## Cr<sub>5</sub>B<sub>3</sub> in #140, +1.12% shear strain between [001] and [100]
HSE06 hybrid DFT results
DOS within ~0.4 eV of E<sub>F</sub>: 0.518 states/eV per atom
strain-induced change in total energy: 0.825 meV/atom
tangential stress: 2.663 GPa

## CaCoRuGe<sub>2</sub> in #119, +2.4% uniaxial strain along [001]
r2SCAN meta-GGA results
average Poisson strain: -0.634 %

## MnFeCo<sub>3</sub>Ni<sub>3</sub> in #66
r2SCAN meta-GGA results
magnetic moment per atom: 1.74 μB per atom

## As4Se2S3 in C2/c, -1.2% uniaxial strain along [100]
PET-MAD-S 1.6+D3(BJ) (machine-learned potential) results
strain-induced change in total energy: 0.558 meV/atom
stress along the uniaxial loading direction (positive for tension): -0.598 GPa